Formula; Functional; Result
Td-WTe2–monolayer h-BN interface; r2SCAN+rVV10 with HSE06 band edges; "Φ_Bn 3.435 eV; Φ_Bp 2.185 eV"
Si (111) on InGaO3 (0001); r2SCAN+rVV10 with HSE06 band edges; "band offset VBM(Si) − VBM(InGaO3) 2.95 eV; band offset CBM(Si) − CBM(InGaO3) 0.77 eV"